Computed values

Formula, System, Functional, Remark, "As 3d5/2 BE (vs. E_vac of the adsorbate-free surface, one-point calibration to experiment) [eV]"
clean GaAs(110), "surface As atom (bonded to H and 3 Ga; 0.4 Å below the adsorbate-free surface's top heavy atom) beside the adsorbed product of the step MeOH → OMe* + H* (MeOH dissociates at a bond to H), surface coverage 0.74 nm⁻²", PBEsol ΔSCF on r2SCAN+rVV10 geometries, "its lab check passed, but had no case like this; its calibration, in a metal, may not carry over; the product may have lower forms", 46.32